When a (1 0 1) slab of Cs2Ga3 [I4/mmm, no. 139] (17.3 Å thick layer) is calculated with DFT-PBEsol, the surface energy is 0.2 J/m².
When a molybdenum substitutional on vanadium in VInF3 [Pm-3m, no. 221] (1/6 substitution) is calculated with r2SCAN0, the calculated gap between filled and empty levels is 0.000 eV.
When a scandium substitutional on niobium in TiTaNb2Co8 [P-4m2, no. 115] (1/4 substitution) is calculated with MS0, the density of states within about 0.4 eV of the Fermi level is 0.801 states/eV per atom, the spin polarisation near the Fermi level is 26.82 % and the largest spin moment on one atom is 1.107 μB.
When a cadmium substitutional on aluminum (site 2 of 4) in kyanite (Al2SiO5) (1/8 substitution) is calculated with WC (remark: doubtful: it includes the strain energy of another functional's geometry), the substitution energy is 7.5 eV.
When the neutral phosphorus vacancy (9-fold site) in Sc3Ni4P4 [C2/m, no. 12] (pure-element reservoirs, 33-atom supercell) is calculated with DFT (LDA) (remark: doubtful: it includes the strain energy of another functional's geometry), the defect formation energy is 3.4 eV.
When As substituting for In in chalcopyrite CuInS2 [I-42d] (1 in 8) is calculated with DFT-HSE06, the substitution energy is 2.7 eV.
We ran rVV10 on W substituting for Hg in cinnabar (HgS) [P3221] (1 in 12) and found that its substitution energy is 1.6 eV.
We ran rVV10 on Bi substituting for S (site 3 of 3) in Zn5S3Te2 [R3m] (1 in 12) (remark: doubtful: the moment doesn't fit the electron count, so bands are partly filled on this k-mesh) and found that its net spin moment of the cell is 0.558 μB and its largest spin moment on one atom is 0.144 μB.